1. As3 Cs4 Mg2 P1 Zn2 [No. 42]: PET-MAD-S 1.6 (machine-learned potential) bulk modulus 24 GPa
2. Br6 Sc1 Sn1 Tl1 [No. 149], -1.5% uniaxial strain along [1-100]: DFT-PBEsol calculated min. direct gap 2.514 eV
3. Mo1 V6 [No. 148], -3% biaxial strain in the (0001) plane: DFT-PBEsol (remark: doubtful: two programs disagree under PBEsol) ⟨σ$_∥$⟩ (tension positive) -4.788 GPa
4. KLiBe2As2 [P-3m1], on the lattice of KLiBe2P2: MS0 calculated electronic band gap 1.55 eV